First-principles data

At the MACE-MPA-0 (machine-learned potential) level, tetragonal TiNb<sub>4</sub> (space group I4/m) shows a lowest optical phonon at the zone centre (negative if imaginary) of 135.7 cm⁻¹.
At the PET-OMat-S (machine-learned potential) level, rhombohedral B<sub>2</sub>Al<sub>5</sub>As<sub>4</sub>P<sub>3</sub> (space group R3m) shows a lowest optical phonon at the zone centre (negative if imaginary) of 45.89 cm⁻¹.
At the PET-MAD-S 1.6 (machine-learned potential) level, monoclinic ZnScAlSe<sub>2</sub>Te<sub>2</sub> (space group C2) shows a lowest optical phonon at the zone centre (negative if imaginary) of 60.43 cm⁻¹.
At the PET-OMAD-S (machine-learned potential) level, In5BAlN7 (space group R3m) shows a lowest optical phonon at the zone centre (negative if imaginary) of -587.2 cm⁻¹.
According to SevenNet-0 (machine-learned potential), trigonal Mo<sub>2</sub>CrRuN<sub>4</sub> (space group P3m1) has a lowest optical phonon at the zone centre (negative if imaginary) of 52.26 cm⁻¹.
According to MACE-MPA-0 (machine-learned potential), tetragonal Ta<sub>2</sub>CoPt<sub>2</sub>CuAl<sub>2</sub> (space group P-4m2) has a lowest optical phonon at the zone centre (negative if imaginary) of -82.00 cm⁻¹.
At the MACE-MPA-0 (machine-learned potential) level, cubic SnHg<sub>3</sub>S<sub>4</sub> (space group P-43m) shows a lowest optical phonon at the zone centre (negative if imaginary) of 15.57 cm⁻¹.
According to r2SCAN+D3(BJ), monoclinic C<sub>18</sub>H<sub>10</sub>F<sub>2</sub>N<sub>2</sub>O<sub>4</sub> (space group P2<sub>1</sub>/c) has a lowest optical phonon at the zone centre (negative if imaginary) of 25.00 cm⁻¹.
According to DFT (PBEsol), orthorhombic Ba<sub>3</sub>ZnAlSn<sub>2</sub> (space group Imm2) has a lowest optical phonon at the zone centre (negative if imaginary) of 40.21 cm⁻¹.
At the MACE-MPA-0 (machine-learned potential) level, FeCoPtPd (space group Pmmm) shows a lowest optical phonon at the zone centre (negative if imaginary) of 106.6 cm⁻¹.
According to DFT (PBEsol), RhPt3 (space group Pm-3m) has a lowest optical phonon at the zone centre (negative if imaginary) of 132.8 cm⁻¹.
At the r2SCAN meta-GGA level, cubic Re<sub>3</sub>Si (space group Fm-3m) shows a lowest optical phonon at the zone centre (negative if imaginary) of 134.8 cm⁻¹.
According to SevenNet-l3i5 (machine-learned potential), cubic HfNi<sub>4</sub>Au (space group F-43m) has a lowest optical phonon at the zone centre (negative if imaginary) of 89.01 cm⁻¹.
At the PET-OMat-S (machine-learned potential) level, rhombohedral Mn<sub>5</sub>Al<sub>2</sub>C<sub>3</sub> (space group R-3m) shows a lowest optical phonon at the zone centre (negative if imaginary) of 68.40 cm⁻¹.
At the DFT (PBEsol) level, tetragonal Ba<sub>2</sub>GaNbO<sub>6</sub> (space group P4/mmm) (uniaxial strain ∥ [100]: -0.8%) shows a lowest optical phonon at the zone centre (negative if imaginary) of -94.47 cm⁻¹.
According to PET-OMat-S (machine-learned potential), rhombohedral Pt<sub>4</sub>GeS<sub>4</sub>Se (space group R3m) has a lowest optical phonon at the zone centre (negative if imaginary) of -93.27 cm⁻¹.
According to r2SCAN meta-GGA, tetragonal Sc<sub>3</sub>Au<sub>2</sub>Ga (space group P4/mmm) has a lowest optical phonon at the zone centre (negative if imaginary) of 47.86 cm⁻¹.
According to DFT (PBEsol), trigonal ordered Ba<sub>0.5</sub>Sr<sub>0.5</sub>Sc<sub>2</sub>O<sub>4</sub> (space group P-31m) has a lowest optical phonon at the zone centre (negative if imaginary) of -62.60 cm⁻¹.
At the SevenNet-l3i5+D3(BJ) (machine-learned potential) level, monoclinic K<sub>4</sub>ThO<sub>4</sub> (space group C2/m) shows a lowest optical phonon at the zone centre (negative if imaginary) of 93.01 cm⁻¹.
According to PET-OMat-S (machine-learned potential), trigonal NaLi<sub>2</sub>AcP<sub>2</sub> (space group P-3m1) has a lowest optical phonon at the zone centre (negative if imaginary) of 97.04 cm⁻¹.
According to MACE-MPA-0 (machine-learned potential), orthorhombic Ti<sub>5</sub>Cr (space group Cmmm) has a lowest optical phonon at the zone centre (negative if imaginary) of 92.74 cm⁻¹.
According to r2SCAN meta-GGA, orthorhombic BaNiPb<sub>2</sub> (space group Cmcm) has a lowest optical phonon at the zone centre (negative if imaginary) of 27.45 cm⁻¹.
According to PET-OMAD-S (machine-learned potential), triclinic ordered AgIn<sub>0.5</sub>Al<sub>0.5</sub>S<sub>0.5</sub>Se<sub>1.5</sub> (space group P1) has a lowest optical phonon at the zone centre (negative if imaginary) of 25.10 cm⁻¹.
At the DFT (PBEsol) level, tetragonal Zr<sub>3</sub>MoCo<sub>2</sub>Cu<sub>2</sub> (space group P4mm) shows a lowest optical phonon at the zone centre (negative if imaginary) of 47.70 cm⁻¹.